formula	case	theory	remark	mean hop length along the easiest endless path [Å]
one carbon atom introduced into the amorphous Ru50Ta50 structure	average over simulation cells	r2SCAN on a learned potential's geometries	a learned potential made the glass	1.5
one oxygen atom introduced into the amorphous W2N structure	average over simulation cells	r2SCAN on a learned potential's geometries	one hop may have a higher saddle; a learned potential made the glass	1.4
one oxygen atom introduced into the amorphous Ta2N structure	average over simulation cells	r2SCAN on a learned potential's geometries	a learned potential made the glass	1.5
one oxygen atom introduced into the amorphous Ru70Ta30 structure	average over simulation cells	r2SCAN on a learned potential's geometries	a learned potential made the glass	1.5
one nitrogen atom introduced into the amorphous Ti42Si8N50 structure	average over simulation cells	r2SCAN on a learned potential's geometries	exchange with the host's own atoms wasn't searched, and may be easier; a learned potential made the glass	1.2
an extra F atom in amorphous Ta2N	mean over cells	r2SCAN on a learned potential's geometries	a learned potential made the glass	1.6
one fluorine atom introduced into the amorphous Ti42Si8N50 structure	average over simulation cells	r2SCAN on a learned potential's geometries	a learned potential made the glass	1.4
an extra H atom in amorphous Ta36Si14N50	mean over cells	r2SCAN on a learned potential's geometries	a learned potential made the glass	1.7
one fluorine atom introduced into the amorphous Ta4N5 structure	average over simulation cells	r2SCAN on a learned potential's geometries	an unconverged hop may be higher; a learned potential made the glass	1.8
one oxygen atom introduced into the amorphous Ti42Si8N50 structure	average over simulation cells	r2SCAN on a learned potential's geometries	a learned potential made the glass	1.4
one chlorine atom introduced into the amorphous Ti37Al27C36 structure	average over simulation cells	r2SCAN on a learned potential's geometries	a learned potential made the glass	1.3